At the HISS level, an O vacancy with added S near the interface of HfO2/SiO2 on Si(001) (0.1 Å deep in a-SiO2 from interface 1 (top (001) surface of Si)) (remark: one site in one model; includes a wider rearrangement of the stack; not checked against measurements) shows a dissociation energy for release of a free S atom, defect charge q = 0 in both initial and final states of 3.77 eV, a BE relative to gas-phase atomic S (EF − EV = 0 in Si, positive = favorable binding) of 3.77 eV, a sulfur binding energy referenced to the free atom for a Fermi level in the middle of the silicon band gap (positive when bound) of 3.77 eV and a S detachment energy to a free atom (electron chemical potential at the Si conduction band bottom, positive if bound) of 3.77 eV. According to RPBE on PBEsol geometries, Pt on Ag's site at the 1/2⟨110⟩ edge dislocation in Ag (space group Fm-3m) (Burgers vector 1/2⟨110⟩, line along ⟨112⟩, glide plane (111), one defect per 9.9 Å of line) (remark: the same calculation in r2SCAN missed its lab check) has a dislocation binding energy Eb (Eb > 0 means attraction) of 0.03 eV. According to PBEsol at r2SCAN's lattice, the Si–Be complex (Si_Ga–Be_Ga) in zincblende GaAs (space group No. 216) (charge 0, Cs symmetry, local vibrational mode: the highest of 6) has a harmonic frequency calculated in the 64-atom host supercell with one k-point of 487 1/cm. At the r²SCAN level, an O atom (bonded to 3 Ga; 3.63 Å from the defect) at interstitial H (charge +1; as a hydroxyl; nearest metals Ga at 2.5 Å, Ga at 2.6 Å, Ga at 3.1 Å, Ga at 3.4 Å and Ga at 3.5 Å) in non-crystalline Ga-Zn oxide of metal composition Ga:Zn = 5:1 (remark: such values missed their lab check; a learned potential made the glass) shows an oxygen-17 quadrupolar coupling C_Q of 6.02 MHz and an asymmetry parameter of the nuclear quadrupole interaction of 0.09. According to B3LYP-D4/C-PCM, the first TS on the Si–O cleavage pathway for F⁻ attack on the SiO2 model cluster Si(OH)2F-OSiH3 in aqueous solution (1 further explicit water, etchant at 1 mol/L, associative path; at this point: Si-F forms) has a d(Si–O) for the bond to the leaving group of 1.631 Å, an unsigned wavenumber of the imaginary mode of 156 1/cm, a Si···F distance for the bond being formed of 2.373 Å and an angle between the incoming and leaving groups at the reaction center of 80 °. According to HSE, Ti on the Al site (Ti_Al) in ordered In0.25Al0.75P (space group No. 215) (alloy with ordered site occupancies) (remark: this method missed its lab check on levels) has a photoluminescence linewidth at 300 K for recombination of a conduction-band electron with the defect in charge state +1 of 0.28 eV. According to ωB97M-V//ωB97X-D3(BJ), the gas-phase dissociation MgCp(OSiMe3)⁻ → MgCp⁻ + OSiMe3 (remark: not checked against measurements) has a fragmentation energy at 0 K of 4.09 eV. According to rev-vdW-DF2//r2SCAN+rVV10, the reaction Co* + 2 Cl* + 2 HI(g) → CoI2(g) + 2 HCl(g) at the added Co atom (originally bonded to 4 Cl) on CoCl2(10-14) with an extra CoCl2 formula unit (in-plane supercell area: 1.49 nm2) (remark: r2SCAN+rVV10 missed its lab check on which materials etch; its electronic state is in doubt) has an overall reaction energy, normalised to the number of atoms removed of 0.85 eV. According to r²SCAN, Se-doped GaAlAs2 (P-4m2, 1.4×10²¹ cm⁻³, 6.25% of As sites substituted) (ordered alloy, periodic dopants in charge state q = 0, undoped lattice parameters from r2SCAN, w/o SOC) (remark: not checked against measurements) has a cell volume times rms matrix element of the dopant potential between conduction states separated by 1.11 Å⁻¹ and lying 0.00 eV from the band edge of 40 eV Å³. At the PBE0-D3(BJ)//ωB97X-D3(BJ) level, the gas-phase dissociative ionization e⁻ + Pt(CO)2(NMe3) → Pt(CO)2⁺ + NMe3 + 2 e⁻ (remark: not checked against measurements) shows a thermodynamic threshold energy at 0 K of 9.66 eV. At the r2SCAN on HSE06 geometries level, Re on the Ti site (Re_Ti) in antiferrodistortive SrTiO3 (charge +2, spin 1/2, about C1 symmetry, nucleus: Re with 6 O at 1.84 to 1.96 Å, part of the defect and with the most spin) (remark: transition-metal guests' couplings missed their lab check; some of the distortion may be the host's own; the orbital term is left out, and may be large) shows an anisotropic ¹⁸⁷Re hyperfine constant b (A∥ = a + 2b) of -192 MHz. At the r²SCAN level, a Zn atom (neighbours O at 1.91, 1.99, 2.00 and 2.10 Å; nearest metal Zn at 2.84 Å) in non-crystalline In-Zn oxide of metal composition In:Zn = 1:2 (pristine structure from quench run 4) (remark: not checked against measurements; a learned potential made the glass) shows a Zn 1s BE shift (initial state only) vs. mean Zn BE of the defect-free film of 0.05 eV. At the rev-vdW-DF2//r2SCAN+rVV10 level, ZrCl4 adsorbed on the unterminated zinc blende ZnS(110) surface (non-dissociative adsorption, θ = 0.82 nm⁻²) (remark: the same calculation in r2SCAN+rVV10 missed its lab check) shows a binding energy to the surface (negative if bound) of -1.09 eV. According to a mean-field microkinetic model on RPBE//rev-vdW-DF2 (worse than guessing on published processes), AB-type thermal ALD of Ru on Ru(0001) (A = Ru(1,3-butadiene)(PhEt), B = NH3) (doses: 10 Pa for 2 s then 100 Pa for 10 s, with 5 s purges, PhEt: ethylbenzene) (remark: this model missed its lab check; the precursor already loosens a ligand as it lands; the model has no sink for the precursor's carbon, so any that stays limits growth; no growth of Ru, with solid C favoured; that may be false, as this functional puts deposition too far uphill) has a net Ru loading per cycle at T = 400 °C of 0.011 atoms/nm². According to LAK + Landauer transport, Ta at the (114)[1-10] Σ9 STGB of fcc Cu (substitutional at Cu site, 3.69 solute atoms/nm²) (remark: the same calculation in r2SCAN missed its lab check on pure metals' clean boundaries; a lower structure may exist; may not be converged) has a ΔγGB (specific resistance change from the clean GB) of 0.383 fΩ m², an area-specific resistance of 0.506 fΩ m², a R̄ of 36.4 % and a specific Landauer conductance (per unit area) of 0.7190 ×10¹⁵ S/m². At the r²SCAN level, Ag on the Ga site (Ag_Ga) in zincblende GaP (M_tot = 2 μ_B at q = 0, M_tot = 1 μ_B at q = -1) (remark: the spin is unsure; this method missed its lab check) shows an acceptor ionization energy (0/−) of 0.34 eV and a (0/−) level's depth below the conduction band minimum of 1.51 eV.